- Sc3SiSe2 (C2/c): r2SCAN+rVV10 E$_{f}$ -1.57 eV/atom
- KCuZrTe3 (P21/m): r²SCAN E$_{f}$ -0.96 eV/atom
- rhombohedral Co$_{3}$MnSi$_{4}$ (R3): r²SCAN E$_{f}$ -0.41 eV/atom
- orthorhombic BeClH (Immm): r2SCAN+rVV10 E$_{f}$ -0.85 eV/atom